Simulation summary

## Ti4Ge2N7 (R-3m, no. 166)
r2SCAN+rVV10 results
magnetization M: 0.00 μ_B/atom

## K5AlO4 (Pbca, no. 61)
DFT-r2SCAN results
magnetization M: 0.00 μ_B/atom

## GaRhSe3 (R3m, no. 160)
r2SCAN+rVV10 results
magnetization M: 0.00 μ_B/atom

## PbTi3O7 (Cm, no. 8)
DFT-HSE06 results
magnetization M: 0.00 μ_B/atom

## LiMgPt6 (Fm-3m, no. 225)
DFT-r2SCAN results
magnetization M: 0.00 μ_B/atom

## GaAl4 (R-3m)
DFT-r2SCAN results
magnetization M: 0.00 μ_B/atom

## Gd5Sc3O12 (P-1, no. 2)
DFT-r2SCAN results
remark: the magnetic order is undecided
magnetization M: 0.35 μ_B/atom

## TaNbC2 (P4/mmm, no. 123)
DFT-r2SCAN results
magnetization M: 0.00 μ_B/atom

## BaAgCuSiTe4 (P31, no. 144)
DFT-r2SCAN results
magnetization M: 0.00 μ_B/atom

## MgCuSb (I-4c2, no. 120)
r2SCAN+rVV10 results
magnetization M: 0.00 μ_B/atom

## TaNbSiTe4 (P21/c, no. 14)
r2SCAN+rVV10 results
magnetization M: 0.00 μ_B/atom

## Cr4C3N (Fmm2, no. 42)
DFT-r2SCAN results
magnetization M: 0.00 μ_B/atom